Computed values

| compound | system | theory | remark | result |
|---|---|---|---|---|
| bare TiN(100) surface | reaction NiCp2 → C10H9Ni* + H* (by C-H scission, with the H going to the surface's N; NiCp2 = bis(cyclopentadienyl)nickel), supercell area of 1.16 nm² | r2SCAN+rVV10 | this method missed its lab check on barriers; a higher saddle may lie on the way; a lower path may exist; the adsorbed molecule has a nearly broken bond | reaction barrier from the adsorbed state 1.36 eV |
| chlorinated monoclinic HfO2(-111), with 2.3 terminal Cl and 6.9 bridging Cl per nm² | reaction Cl* + MoO2Cl2 → MoO2Cl3* (bound by one of its O in the place of that Cl), 1.31 nm² cell | HSE06-D3(BJ)//r2SCAN+rVV10 | r2SCAN+rVV10 missed its lab check on barriers; includes the strain of a crowded layer | reaction barrier from the adsorbed state 0.61 eV; energy of the transition state with respect to the separated reactants -0.05 eV |